DFT results

optB86b-vdW run on stack of two oppositely oriented PtS2 monolayers in the AbC CbA arrangement, compressed along the stacking direction at 4 GPa, stacking written bottom first, anions in caps (remark: not checked against measurements; sensitive to the choice of valence shells) finished: relative enthalpy H_rel (reference: AbC AcB stacking) = 324.27 meV per unit cell, van der Waals gap (distance between facing atomic planes) = 3.232 Å
RPBE run on Sc at the Σ11 (113)[1-10] STGB of Rh (fcc), segregant areal density 1.19 nm^-2 (remark: the same calculation in r2SCAN missed its lab check) finished: solute segregation energy from its most stable site in bulk Rh to the most favourable segregation site (negative for exothermic segregation) = -0.24 eV
DFT (PBEsol) run on H impurity at the fcc-Cu Σ13(510)[001] STGB, solute coverage of one atom per 0.98 nm² (remark: only its sign in r2SCAN was checked against measurements) finished: Rice-Wang embrittlement energy per solute atom, signed negative for embrittlers and positive for cohesion enhancers, solute at its lowest-energy site on either fracture surface = -0.35 eV
r2SCAN meta-GGA run on wurtzite AlN, (0001) film at +2% biaxial strain, uniform polarization reversal through the layered hexagonal structure (remark: not checked against measurements) finished: activation barrier for ferroelectric switching = 290.3 meV per formula unit